Q: What does DD-PBE0 on HSE06 geometries give for the Ga_Si-Cu_i complex in quartz (silicon(IV) oxide) (#154) (charge -1, spin 1/2, about C1 symmetry, nucleus: Si with 4 O at 1.64 to 1.72 Å and 1 Cu at 2.34 Å, 2.34 Å from the atom with the most spin) (remark: this charge is never the stable one)?
A: The net spin on the atom (in its Voronoi cell) is 0.226 electrons.

Q: What does rev-vdW-DF2 give for the dissociation of adsorbed CH3CH2CHC into adsorbed CH3CHCHC and H on Mo/Si-terminated tetragonal MoSi2(110)?
A: The C-H distance in the transition state (breaking bond) is 1.59 Å, the magnitude of the transition state's imaginary frequency (rigid slab) is 764 cm-1, the net Bader charge on the adsorbate in the transition state is -1.85 e and the zero-point correction to the forward barrier is -0.13 eV.

Task: estimate the DFT (r2SCAN) result for brittle cleavage along a (111) sheet of Ge solutes occupying Al lattice sites in aluminium (#225) (Γ_Ge = 3.63 nm⁻² (1 per 4 primitive 2D cells), cell charge q = 0, cleavage between atomic planes spaced by 2.30 Å, pre-cleavage state with Ge in the host) (remark: estimated from the stress that remains).
Answer: expansion normal to the sheet 0.07 Å

Q: What does TASK on r²SCAN geometries give for 4H-SiC (space group P6₃mc) in which S replaces 2.78% of the Si atoms (1.3×10²¹ cm⁻³) (ordered neutral dopant array, h-type site with 4 carbon neighbours, undoped r2SCAN cell, mirror (m) site symmetry, no spin-orbit coupling) (remark: not checked against measurements; another form is close in energy, and other methods may prefer it)?
A: The shift of the valence band edge on doping (aligned at the host's cores) is 0.054 eV, the spectral weight kept by the valence band edge is 82 % and the share of the valence band edge on S is 5.2 %.

Task: estimate the DFT (r2SCAN) result for a Mn_Ni center in dinickel silicide (#62) (most stable of the symmetry-inequivalent sites, chemical-potential limits from the pure elements or the onset of spontaneous vacancies, other compounds neglected) (remark: not checked against measurements).
Answer: solution energy (Ni-rich, Mn from bulk Mn) 0.52 eV and solution energy (Si-rich, Mn from bulk Mn) -0.27 eV

Q: What does r²SCAN+rVV10//rev-vdW-DF2 give for Al(N(CH3)2)(iPr-amd) adsorbed on Al/Cu-terminated θ-CuAl2(101) (iPr-amd: N,N'-diisopropylacetamidinate) (remark: the same calculation in rev-vdW-DF2 missed its lab check)?
A: The formation energy (against Al(s), CH4(g), NH3(g) and H2(g)) is 6.13 eV.

Task: estimate the r²SCAN-D4//ωB97X-D3(BJ) result for the reactant complex of the gas-phase ligand exchange Rh(acac)(cod) + AlCl3 → Rh(cod)Cl + Al(acac)Cl2 (singlet; acac: acetylacetonate, cod: 1,5-cyclooctadiene) (remark: not checked against measurements).
Answer: enthalpy at 298 K relative to the separated reactants -139.5 kJ/mol

Q: What does RPBE give for C interstitial at the coincidence-site-lattice interface between NiAl(110) and O-terminated α-SiO2(0001) (quartz) (interfacial solute density of one atom per 1.74 nm², 15:8 surface cells in coincidence at 30°, SiO2 side strained by 2.9% and 0.8%) (remark: the same calculation in r2SCAN missed its lab check; an idealized interface, with no sites tried inside the SiO2; the partner has distorted; the fracture surfaces are metastable; the conductor would break within itself first; the bare oxygen-rich face may have a lower form)?
A: The Rice-Wang change in the work of separation per solute atom (negative if embrittling) (solute on the NiAl fracture surface) is -0.38 eV.

Task: estimate the LAK ΔSCF on r²SCAN geometries result for an O atom (neighbours Ga at 1.84 Å (which has 4 O), Zn at 1.88 Å (4 O), Zn at 1.91 Å (4 O)) in Ga-Zn-O in the amorphous phase (Ga:Zn at. ratio 1:5) (quenched, defect-free, sample ID 4) (remark: not checked against measurements; a learned potential made the glass).
Answer: core-level O 1s binding-energy shift (relative to its element's mean in the defect-free film) 0.07 eV

Q: What does ωB97M-V/C-PCM//B3LYP-D4 give for the breaking by F⁻ in the presence of NH4⁺, in water, of the Si-Si bond of an edge Si(OH)F-Si on a ten-atom silicon cage capped with H (a (100)-face cluster model of silicon) (3 extra explicit H2O, [preassociated etchant] = 1 M, associative mechanism) (remark: this method missed its lab check)?
A: The Gibbs energy barrier at 25 °C (largest rise from the reactants or any minimum reached first) is 25.9 kJ/mol and the log10 of the Eyring rate per bond in s⁻¹ (25 °C, 1 mol/L of preassociated etchant) is 8.3.

Task: estimate the DFT (r2SCAN) result for brittle cleavage along a (100) sheet of Cr solutes occupying Cu lattice sites in copper (#225) (Cr coverage 3.92 atoms nm⁻² or 1 per 4 primitive 1×1 cells, no net cell charge, cleavage through a 1.79 Å interlayer gap) (remark: not checked against measurements).
Answer: relaxed work of separation (both faces together) 3.39 J/m²

Q: What does PBEsol at r²SCAN's lattice give for the B_Si-O_N complex in disilicon dinitride oxide (#36) (charge 0, C1 symmetry, local vibrational mode: the highest of 2, mainly a stretch of O-B) (remark: its lab check passed, but had no case like this; may lie within the host's longitudinal optical band)?
A: The harmonic wavenumber is 1231 cm-1.

Q: What does optB86b-vdW give for a bilayer of H-WSTe (S-W-Te from the bottom) on H-WSTe (Te-W-S from the bottom) sliding from AbA BaB to AbA CbC stacking (site letters run upward through the stack, cations lowercase and anions uppercase) (remark: not checked against measurements; sensitive to the choice of valence shells)?
A: The interlayer binding energy (in AbA CbC stacking) is 24.67 meV/Å², the sliding barrier (out of AbA CbC stacking) is 16.29 meV per unit cell, the sliding barrier per area (out of AbA CbC stacking) is 1.683 meV/Å², the sliding barrier (out of AbA BaB stacking) is 13.82 meV per unit cell and the peak interlayer shear stress (out of AbA CbC stacking) is 455 MPa.

Q: What does r²SCAN+rVV10 give for a 6-atom Pd cluster on bare GaAs(110) (lowest form found, unreacted with the surface) (remark: this method missed its lab check; an atom lies within the surface; a larger cell may hold a lower, longer shape; rests on an intact structure that is metastable against reacting with the surface; this method wrongly makes the bulk metal magnetic)?
A: The energy per atom relative to the bulk metal is 0.48 eV.

Task: estimate the transition-state theory with Eckart tunneling on ωB97M-V//ωB97X-D3(BJ) result for the gas-phase protolysis Ti(NH2)CpCl2 + NH3 → Ti(NH2)2CpCl + HCl (remark: this method missed its lab check on rates).
Answer: log10 of the rate constant in cm³ molecule⁻¹ s⁻¹ (100 °C, high-pressure limit) -22.4, log10 of the rate constant in cm³ molecule⁻¹ s⁻¹ (200 °C, high-pressure limit) -20.5, log10 of the rate constant in cm³ molecule⁻¹ s⁻¹ (300 °C, high-pressure limit) -19.3 and log10 of the rate constant in cm³ molecule⁻¹ s⁻¹ (400 °C, high-pressure limit) -18.4

Task: estimate the r²SCAN+rVV10 result for the etch step (*N)2(*NH)SiF + FNO(g) → (*N)2SiF2 + *NH(NO) (FNO breaking the Si-N back bond (to *NH)) on F/NH-terminated β-Si3N4(0001) (6.0 F/nm², 6.0 NH/nm²) (A_cell = 1.50 nm²).
Answer: length of the new Si-F bond in the product 1.60 Å and length of the new N-N bond in the product 1.40 Å